Calculated properties

r²SCAN run on Bi7F11O5 [C2, #5], neutral Bi vacancy (V_Bi), lattice site 2a (0 0 0), μ_Bi at the Bi-rich limit finished: unrelaxed formation energy E_f = 9.45 eV, ΔM_net = 1 μB
r²SCAN run on Na2TiGeO5 [P4/nmm], (101) surface, ending in half a plane of Na over 2 O finished: surface formation energy = 0.7 J m⁻²
r²SCAN run on tetragonal LaVO4 [I41/amd], (110) surface, ending in 2 O over LaV finished: surface formation energy = 0.8 J m⁻²
r²SCAN run on melilite-type Ge2OS6Sr2Zn, (201)-oriented surface, outermost layer S, subsurface S finished: E − E_VBM of occupied surface states = 0.90 eV, mean tensile surface stress (τ_11 + τ_22)/2 = 0.3 N/m